compound & space group & method & result \\
\hline
Ga₂InN₃ & Cc & r²SCAN & longitudinal e_max 0.57 C/m²; largest longitudinal piezoelectric modulus d 2.3 pC/N; largest shear component of the piezoelectric strain tensor 4.0 pC/N; unsigned hydrostatic piezo coefficient dh 0.2 pC/N; maximum g33 over all directions 22.1 mV m/N; largest electromechanical coupling k_t² 1.0 % \\
SnLaF₇ & P2₁ & r²SCAN & longitudinal e_max 0.32 C/m²; largest shear component of the piezoelectric strain tensor 9.8 pC/N; maximum g33 over all directions 164 mV m/N; max. e31,f (clamped film) 0.21 C/m²; (e31,f²/ε)_max 0.78 GPa \\
Bi₂CaBa₂ & Cmc2₁ & r2SCAN+rVV10 and r2SCAN & longitudinal e_max 0.22 C/m²; largest longitudinal piezoelectric modulus d 16.4 pC/N; largest shear component of the piezoelectric strain tensor 25.1 pC/N; unsigned hydrostatic piezo coefficient dh 4.7 pC/N; maximum g33 over all directions 116 mV m/N; largest electromechanical coupling k_t² 1.3 % \\
Ga₃Ca₃SbSi₂O₁₄ & P321 & r²SCAN & longitudinal e_max 0.32 C/m²; largest longitudinal piezoelectric modulus d 4.5 pC/N; largest shear component of the piezoelectric strain tensor 34.2 pC/N; unsigned hydrostatic piezo coefficient dh 0.0 pC/N; maximum g33 over all directions 20.4 mV m/N; largest electromechanical coupling k_t² 0.3 % \\
Rb3Nb(O2)4 & I-42m & r²SCAN & longitudinal e_max 0.22 C/m²; largest longitudinal piezoelectric modulus d 8.8 pC/N; largest shear component of the piezoelectric strain tensor 28.1 pC/N; unsigned hydrostatic piezo coefficient dh 0.0 pC/N; maximum g33 over all directions 120 mV m/N; largest electromechanical coupling k_t² 1.4 % \\
zincblende BePo & - & r²SCAN & longitudinal e_max 0.36 C/m²; largest longitudinal piezoelectric modulus d 4.2 pC/N; largest shear component of the piezoelectric strain tensor 7.3 pC/N; maximum g33 over all directions 47.4 mV m/N; largest electromechanical coupling k_t² 1.4 %; max. thickness-shear k² 2.6 % \\
gamma-CuBr & F4̄3m & r²SCAN & longitudinal e_max 0.32 C/m²; largest longitudinal piezoelectric modulus d 9.4 pC/N; largest shear component of the piezoelectric strain tensor 16.4 pC/N; unsigned hydrostatic piezo coefficient dh 0.0 pC/N; maximum g33 over all directions 137 mV m/N; largest electromechanical coupling k_t² 2.1 % \\
BaSrAuSb & F-43m & r2SCAN+rVV10 and r2SCAN & longitudinal e_max 0.10 C/m²; largest longitudinal piezoelectric modulus d 3.1 pC/N; largest shear component of the piezoelectric strain tensor 5.4 pC/N; unsigned hydrostatic piezo coefficient dh 0.0 pC/N; maximum g33 over all directions 12.8 mV m/N; largest electromechanical coupling k_t² 0.1 % \\
Hg₃AsSe₄I & P6₃mc & r2SCAN+rVV10 and r2SCAN & longitudinal e_max 0.17 C/m²; largest longitudinal piezoelectric modulus d 9.5 pC/N; largest shear component of the piezoelectric strain tensor 10.1 pC/N; unsigned hydrostatic piezo coefficient dh 5.7 pC/N; maximum g33 over all directions 97.6 mV m/N; largest electromechanical coupling k_t² 1.2 % \\
Ba3Sb2P & P-62m & r2SCAN+rVV10 and r2SCAN & longitudinal e_max 0.02 C/m²; largest longitudinal piezoelectric modulus d 1.0 pC/N; largest shear component of the piezoelectric strain tensor 1.9 pC/N; unsigned hydrostatic piezo coefficient dh 0.0 pC/N; maximum g33 over all directions 10.5 mV m/N; largest electromechanical coupling k_t² 0.0 % \\
NbO₅P & Pna2₁ & r²SCAN & longitudinal e_max 0.16 C/m²; largest longitudinal piezoelectric modulus d 1.7 pC/N; largest shear component of the piezoelectric strain tensor 3.8 pC/N; unsigned hydrostatic piezo coefficient dh 2.5 pC/N; maximum g33 over all directions 3.9 mV m/N; largest electromechanical coupling k_t² 0.0 % \\
CuFe2InSe4 & I-42m & r2SCAN+U and PBEsol+U & longitudinal e_max 0.06 C/m²; largest longitudinal piezoelectric modulus d 0.9 pC/N; largest shear component of the piezoelectric strain tensor 1.6 pC/N; unsigned hydrostatic piezo coefficient dh 0.0 pC/N; maximum g33 over all directions 8.4 mV m/N; largest electromechanical coupling k_t² 0.0 % \\
CaLaFeTiO6 & Pc & r2SCAN+U and HSE06 & longitudinal e_max 0.50 C/m²; largest longitudinal piezoelectric modulus d 3.1 pC/N; largest shear component of the piezoelectric strain tensor 4.5 pC/N; unsigned hydrostatic piezo coefficient dh 0.8 pC/N; maximum g33 over all directions 8.1 mV m/N; largest electromechanical coupling k_t² 0.2 % \\
AlMnLa₃S₇ & P6₃ & r2SCAN and HSE06 & longitudinal e_max 1.75 C/m²; largest longitudinal piezoelectric modulus d 49.0 pC/N; largest shear component of the piezoelectric strain tensor 51.1 pC/N; unsigned hydrostatic piezo coefficient dh 15.6 pC/N; maximum g33 over all directions 167 mV m/N; largest electromechanical coupling k_t² 18.0 % \\
VLiP₂O₇ & P2₁ & r2SCAN+U and HSE06 & longitudinal e_max 0.34 C/m²; largest longitudinal piezoelectric modulus d 2.6 pC/N; largest shear component of the piezoelectric strain tensor 3.5 pC/N; unsigned hydrostatic piezo coefficient dh 4.1 pC/N; maximum g33 over all directions 46.9 mV m/N; largest electromechanical coupling k_t² 1.4 % \\
Al₂Mg₃Se₆ & R3 & r2SCAN+rVV10 and r2SCAN & longitudinal e_max 0.21 C/m²; largest longitudinal piezoelectric modulus d 5.9 pC/N; largest shear component of the piezoelectric strain tensor 11.1 pC/N; unsigned hydrostatic piezo coefficient dh 2.4 pC/N; maximum g33 over all directions 89.5 mV m/N; largest electromechanical coupling k_t² 1.1 % \\
MgCaSrAsP & Cmc2₁ & r2SCAN+rVV10 and r2SCAN & longitudinal e_max 0.62 C/m²; largest longitudinal piezoelectric modulus d 19.0 pC/N; largest shear component of the piezoelectric strain tensor 26.3 pC/N; unsigned hydrostatic piezo coefficient dh 6.3 pC/N; maximum g33 over all directions 124 mV m/N; largest electromechanical coupling k_t² 5.0 % \\
Ba₅Si₂N₆ & P2₁2₁2₁ & r²SCAN & longitudinal e_max 0.31 C/m²; largest longitudinal piezoelectric modulus d 6.7 pC/N; largest shear component of the piezoelectric strain tensor 22.7 pC/N; unsigned hydrostatic piezo coefficient dh 0.0 pC/N; maximum g33 over all directions 36.1 mV m/N; largest electromechanical coupling k_t² 0.6 % \\
AlRhZrMg & F4̄3m & r²SCAN & longitudinal e_max 1.23 C/m²; largest longitudinal piezoelectric modulus d 6.7 pC/N; largest shear component of the piezoelectric strain tensor 11.7 pC/N; unsigned hydrostatic piezo coefficient dh 0.0 pC/N; maximum g33 over all directions 18.9 mV m/N; largest electromechanical coupling k_t² 1.7 % \\
Fe₂Ca₃N₄ & Imm2 & r2SCAN and HSE06 & longitudinal e_max 0.57 C/m²; largest longitudinal piezoelectric modulus d 11.1 pC/N; largest shear component of the piezoelectric strain tensor 21.8 pC/N; unsigned hydrostatic piezo coefficient dh 5.7 pC/N; maximum g33 over all directions 91.0 mV m/N; largest electromechanical coupling k_t² 2.4 % \\
MgBa₂Si₂O₇ & P4̄2₁m & r²SCAN & longitudinal e_max 0.00 C/m²; largest longitudinal piezoelectric modulus d 0.1 pC/N; largest shear component of the piezoelectric strain tensor 2.7 pC/N; unsigned hydrostatic piezo coefficient dh 0.0 pC/N; maximum g33 over all directions 0.9 mV m/N; largest electromechanical coupling k_t² 0.0 % \\
VZn₂IO₇ & Pc & r²SCAN & longitudinal e_max 1.03 C/m²; largest longitudinal piezoelectric modulus d 10.6 pC/N; largest shear component of the piezoelectric strain tensor 24.0 pC/N; unsigned hydrostatic piezo coefficient dh 10.1 pC/N; maximum g33 over all directions 81.9 mV m/N; largest electromechanical coupling k_t² 8.0 % \\
GeRuSe & Pmn2₁ & r²SCAN & longitudinal e_max 0.93 C/m²; largest longitudinal piezoelectric modulus d 2.9 pC/N; largest shear component of the piezoelectric strain tensor 5.1 pC/N; unsigned hydrostatic piezo coefficient dh 3.8 pC/N; maximum g33 over all directions 11.3 mV m/N; largest electromechanical coupling k_t² 1.0 % \\
KCoAu₃C₆N₆ & P312 & r2SCAN and HSE06 & longitudinal e_max 0.06 C/m²; largest longitudinal piezoelectric modulus d 7.7 pC/N; unsigned hydrostatic piezo coefficient dh 0.0 pC/N; maximum g33 over all directions 200 mV m/N; largest electromechanical coupling k_t² 0.3 %; max. e31,f (clamped film) 0.13 C/m² \\